At the PBEsol level, SnPtS4 (Pma2) shows an energy relative to the Imma order of -14.22 meV/atom and a hole mass (harmonic mean over directions) of 0.869 m_e.
According to LDA, GaBN2 (C2/m) has a calculated smallest direct gap of 2.560 eV.
According to r2SCAN, LaY2Lu3O9 (Cm) has a mean electron mass of 1.09 electron masses.
According to r2SCAN, Mn2FeSi (F-43m) has a calculated band gap of 0.00 eV.
At the HLE17 level, ordered NaSbTe0.5Se1.5 (P1) shows a hole mass (harmonic mean over directions) of 0.412 m_e.
At the r2SCAN level, CoAg3C6N6 (P-31m) shows a mean electron mass of 1.36 electron masses.
At the HSE06 level, Ni3AuC (Pm-3m) (remark: doubtful: it includes the strain energy of another functional's geometry) shows an energy of formation of 0.15 eV per atom.
According to r2SCAN, AgCoRhF6 (P312) (remark: doubtful: two programs disagree under PBEsol) has an extinction coefficient at 193 nm of 0.371.
At the r2SCAN level, Ba6Ni5O15 (R32) shows a volume of 13.9 Å³ per atom.
According to HSE06, Fe2Co (P-3m1) has a calculated band gap of 0.00 eV.
At the MACE-MPA-0+D3(BJ) (machine-learned potential) level, CuC2N3 (copper(I) dicyanamide) (Cmcm) (remark: doubtful: it relaxed to a cell whose proportions differ from the given one's by over 8%) shows a shear modulus (Hill average) of 13.39 GPa, a Young's modulus (Hill average) of 35.34 GPa and a Poisson's ratio (Hill average) of 0.320.
According to PET-OMAD-S (machine-learned potential), ordered Pd4Ga3Sn0.5Ge0.5 (R3) (+0.5% biaxial strain in the (0001) plane) has an energy relative to the unstrained cell of 0.443 meV/atom and a mean in-plane stress, positive in tension of 0.912 GPa.
According to vdW-DF3-opt1, NbAlF3 (Pm-3m) has a density of states within about 0.2 eV of the Fermi level of 1.238 states/eV per atom.
According to r2SCAN, Fe2NiZnC (P4/mmm) (spins up-up-down) has a net moment of 0.34 μB per atom.
According to B1WC, AgGaSeSO8 (C2/m) (C2/m order with 100% unlike pairs) (remark: doubtful: it includes the strain energy of another functional's geometry) has an energy relative to the Cm order of -2.384 meV/atom.
At the SevenNet-0 (machine-learned potential) level, Co5AgCu (I4mm) shows a shear modulus (Hill average) of 55.47 GPa, a Young's modulus (Hill average) of 150.8 GPa, an elastic constant C11 of 296.1 GPa, an elastic constant C12 of 109.6 GPa, an elastic constant C13 of 149.9 GPa and an elastic constant C33 of 210.0 GPa.
According to HSE06, Pb3Ge3S2Se4 (P-3m1) has a calculated smallest direct gap of 0.429 eV.
According to OFR2, rhombohedral lanthanum gallate (R-3c) has a mean electron mass of 0.50 electron masses.
At the PBEsol level, MgLa3O (Pm-3m) (at 1 GPa) shows a density of states within about 0.2 eV of the Fermi level of 0.758 states/eV per atom.
At the r2SCAN level, ordered Al0.75Ga0.25N (P3m1) (remark: without LO-TO splitting) shows a top optical phonon of 835 cm⁻¹.
According to r2SCAN, TiGeO4 (I-4) (-0.75% biaxial strain in the (001) plane) has a calculated band gap of 4.61 eV.
At the OFR2 level, hcp ruthenium (P63/mmc) (-0.75% uniaxial strain along [11-20]) shows a density of states within about 0.2 eV of the Fermi level of 0.802 states/eV per atom, a mean Fermi velocity of 6.530 10⁵ m/s, an energy relative to the unstrained cell of 1.427 meV/atom and a uniaxial stress, positive in tension of -4.123 GPa.
At the PBEsol+SOC level, CoPtFe6 (P-6m2) (remark: not the ground state) shows a density of states within about 0.2 eV of the Fermi level of 1.139 states/eV per atom, a largest spin moment on one atom of 2.667 μB and a largest orbital moment on one atom, in size of 0.127 μB.
According to WC, LiNbTe2 (P63/mmc) has a bulk modulus of 55 GPa.
At the SevenNet-l3i5 (machine-learned potential) level, BeCd5S6 (P3m1) (remark: without LO-TO splitting) shows a top optical phonon of 574 cm⁻¹.
At the r2SCAN level, TiCoSi (Pnma) (-1% uniaxial strain along [100]) shows a longest distance from Ti to its first shell of neighbours of 3.235 Å and a mean transverse strain of 0.242 %.
According to LDA, MnRhCl6 (C2) (spins 120° spiral) has a largest spin moment on one atom of 3.640 μB and an energy relative to the parallel start of 3.139 meV per Mn atom.
According to HSE06, NaGdSe2 (R-3m) has a net moment of 1.75 μB per atom.
According to PET-OMat-S (machine-learned potential), WRuNi2Ge2 (P4mm) has a lowest optical phonon at the zone centre (negative if imaginary) of 99.04 cm⁻¹.
According to HSE12s, Sr2CdSb2 (Cmc21) has a calculated smallest direct gap of 1.245 eV.
According to HSE06+D3, SiCl3 (R-3) has an onset of strong absorption (10 per μm) of 6.542 eV, a reflectance at 589 nm of 5.854 %, a refractive index at 589 nm of 1.638, an extinction coefficient at 589 nm of 0.000, a refractive index at 193 nm of 2.165 and an extinction coefficient at 193 nm of 0.018.
At the PBE0 level, Ag2ZnSnS4 (silver zinc tin sulfide) (Ama2) shows a calculated smallest direct gap of 1.830 eV.